Computed values

Q: What does transition-state theory with Eckart tunneling on ωB97M-V//ωB97X-D3(BJ) give for the gas-phase protolysis In(CH3)3 + HCOOH → In(HCOO)(CH3)2 + CH4 (remark: this method missed its lab check on rates; overstated, as the saddle lies below the reactants)?
A: The common logarithm of the limiting high-pressure reaction probability per collision at 100 °C is -2.3, the common logarithm of the limiting high-pressure reaction probability per collision at 200 °C is -3.0, the common logarithm of the limiting high-pressure reaction probability per collision at 300 °C is -3.4 and the common logarithm of the limiting high-pressure reaction probability per collision at 400 °C is -3.7.

Task: estimate the PBEsol on r2SCAN+rVV10 geometries result for a vacuum-separated ZrO<sub>2</sub> (111) slab containing 5 cation planes and constructed from the non-centrosymmetric orthorhombic structure (space group Pca2_1) (polar c axis, 4 O replaced with F (2 F per O) on each face of a 46 Å² surface cell) (remark: not checked against measurements; includes the effect of the field from its faces' net charge).
Answer: surface excess energy per unit area, averaged over the top and bottom surfaces and referenced to the crystal and free HF and H<sub>2</sub>O at 0 K -0.775 J m⁻², total energy referenced to the monoclinic (P21/c) bulk crystal and isolated HF and H<sub>2</sub>O at T = 0 K -168.9 meV per cation and total-energy change per oxygen atom of the bare film replaced by 2 F, with uptake of HF and release of H<sub>2</sub>O (exothermic if negative) -1.475 eV

Q: What does ωB97M-V//ωB97X-D3(BJ) give for removal of one neutral oxygen atom from gaseous W(O)H2⁻ to leave WH2⁻ (remark: not checked against measurements; a ground state's spin is unsure)?
A: The E<sub>diss</sub> at 0 K is 8.12 eV.

Task: estimate the r2SCAN-D4//ωB97X-D3(BJ) result for an intermediate of the gas-phase ligand exchange NiCp2 + AlH3 → NiHCp + AlH2Cp (triplet, with both the old and the new bonds) (remark: not checked against measurements).
Answer: ΔH(298 K) relative to separated reactants -67.0 kJ mol⁻¹

Task: estimate the HSE06 (relaxed in HSE06) result for interstitial H in amorphous Ga-Zn oxide (Ga:Zn = 1:5) (remark: a learned potential made the glass; not checked against measurements).
Answer: standard deviation over sites of the lowest single-hop barrier for proton transfer to another O, charge +1 0.28 eV and site-to-site standard deviation of the lowest H hopping barrier, metal-to-metal hops, q = -1 0.33 eV

Q: What does r2SCAN meta-GGA give for the interstitial O<sub>2</sub> molecule in InGaZnO<sub>4</sub> (amorphous, low density, 4.75 g/cm³) (void-adjacent site where it sits as triplet O<sub>2</sub> in charge state 0, neither O bonded to a metal, E<sub>F</sub> at the CBM, relative to O<sub>2</sub> gas) (remark: a learned potential made the glass; not checked against measurements, and a related check on crystals missed; without dispersion; one site in one model; in a larger cell the conduction band may take its electrons)?
A: The E<sub>form</sub>, charge state -2 is 0.16 eV.

Q: What does r2SCAN+rVV10 give for the reaction [C2H5O]* + HfCp(NMe2)3 → NMe2* + [C2H5O]Hf(C5H5)(NMe2)2 (HfCp(NMe2)3 = (cyclopentadienyl)tris(dimethylamido)hafnium) at a full inhibitor layer of ethanol (bound by EtOH + OH* → C2H5O* + H2O; 5.9 per nm²), less one molecule per cell, on amorphous HfO2 with 6.7 OH per nm² (1.19 nm² cell) (remark: not checked against measurements; a higher saddle may lie on the way; from a constrained structure, not a true saddle; one patch of a glass that a learned potential made; the constraint may raise the top)?
A: The energy of the transition state with respect to the separated reactants is 1.89 eV and the E<sub>TS</sub> − E<sub>IS</sub>, with the adsorbed state as initial state (IS) is 2.82 eV.

Task: estimate the ωB97M-V//ωB97X-D3(BJ) result for the gas-phase dissociation HfF4(NH3)⁻ (in loosely held pieces) → HfF3(NH3)⁻ + F (remark: not checked against measurements; the ion is at best metastable; a dipole-bound anion wouldn't show in this basis).
Answer: E<sub>diss</sub> at 0 K 5.99 eV

Task: estimate the r2SCAN+rVV10 result for the band of the scissor of NH2 bonded to Hf (one mode per cell) at the reacting site after the step O-HfCl3* + NH3 → O-HfCl2(NH2)* + HCl (earlier: HfCl4 binds at O-H and loses Cl as HCl) on α-cristobalite SiO2(101) with 4.9 single silanols per nm² (1.6 nm² cell) (remark: such values missed their lab check in r2SCAN+rVV10; the product may have lower forms).
Answer: harmonic wavenumber 1537 1/cm and harmonic wavenumber after deuteration (H → D) 1141 1/cm

Q: What does transition-state theory on r2SCAN+rVV10 give for the reaction Mo(C6H6)2 → C12H11Mo* + H* (by C-H scission) at a full inhibitor layer of acetic acid (bound by AcOH → C2H3O* + O* + ½ H2; 3.9 per nm²), less one molecule per cell, on bare Mo(110) slab (supercell area 1.54 nm², p<sub>gas</sub> = 10 Pa) (remark: not checked against measurements; a spectator ligand has slipped on or left its metal; an unconfirmed saddle; the inhibitors move aside, over an unknown barrier; with estimated vibrations)?
A: The log k<sub>b</sub> (base 10, backward reaction, s⁻¹) at 250 °C is 7.2.

Task: estimate the rev-vdW-DF2//r2SCAN+rVV10 result for the reaction Ru(C6H6)(chd) → C12H13Ru* + H* (by C-H scission; Ru(C6H6)(chd) = (benzene)(1,3-cyclohexadiene)ruthenium) on bare Pt(111) slab (1.07 nm² periodic slab model) (remark: r2SCAN+rVV10 missed its lab check on barriers; its electronic state is in doubt; the saddle may be that of another motion).
Answer: energy of the transition state with respect to the separated reactants -0.82 eV

Task: estimate the PBEsol on rescaled r2SCAN geometries result for an unsupported 0.44-nm-thick nanosheet with (0001) faces, made of hexagonal tantalum disilicide (TaSi<sub>2</sub>) (space group P6<sub>2</sub>22, No. 180) (thickness 2 ML, temperature 300 K, current direction [10-10]) (remark: not checked against measurements).
Answer: G<sub>ball</sub>/W 4.65 G₀/nm, ballistic conductance per unit area 0.826 ×10¹⁵ S/m², ballistic conductance per unit area relative to bulk 2.30 and relative conductivity σ/σ<sub>bulk</sub> (constant-τ approximation, same τ for both) 2.89

Q: What does rev-vdW-DF2 give for Ge in place of one Ru atom 3.0 Å below the Ru(10-10) surface (remark: this method missed its lab check on pure metals)?
A: The substitution energy E<sub>sub</sub> (Ge on the Ru site, elemental solid reference states) is 0.50 eV and the energy of segregation from the corresponding site 4.6 Å deep to this site (negative if favorable) is 0.17 eV.

Task: estimate the r2SCAN with HSE06 band edges result for molybdenum incorporated on the lanthanum sublattice in A-type lanthanum oxide (best-case growth conditions for incorporation, μ_Mo = 0 eV and μ_La = -3.86 eV with the elemental standard states as zero) (remark: not checked against measurements).
Answer: formation energy (charge +3, Fermi level at VBM) -6.85 eV, formation energy (charge +2, Fermi level at VBM) -4.30 eV, formation energy (charge +1, Fermi level at VBM) -1.14 eV, formation energy (charge 0, Fermi level at VBM) 2.89 eV, formation energy (charge -1, Fermi level at VBM) 6.43 eV and formation energy (charge -2, Fermi level at VBM) 10.62 eV

Task: estimate the PBEsol + Boltzmann transport result for fcc Cu(100) with a flat, clean surface (primitive surface cell) (remark: the same calculation in r2SCAN missed its lab check).
Answer: diffuse scattering fraction 1 - p (0 for specular scattering) 0.005, one surface's contribution to (ρ − ρ<sub>0</sub>)d in a thick film 0.06 μΩ cm nm, diffuse fraction (1 − p) for the unrelaxed atomic positions, 0 for mirror-like reflection 0.004 and resistivity size-effect coefficient per surface, Δρ × t, thick-film limit, diffuse limit (p = 0) 11.47 μΩ cm nm

Task: estimate the LAK on r2SCAN geometries result for a Ga atom (bonded to 5 O; 3.43 Å from the defect) at an O vacancy (charge 0; the missing O was bonded to 1 In and 2 Ga; nearest metals Ga at 1.4 Å, Ga at 2.0 Å, In at 2.1 Å, Ga at 3.4 Å and Ga at 3.4 Å) in amorphous In-Ga mixed oxide with a molar In-to-Ga ratio of 1:2 (remark: such values missed their lab check; a learned potential made the glass).
Answer: ⁷¹Ga C_Q -23.2 MHz